First-principles data

compound, symmetry, theory, calculated widest gap near the Fermi level [eV], calculated gap between filled and empty levels [eV]
NbOsSb, "F4̄3m, #216", hybrid DFT (HSE06), 0.976, 0.976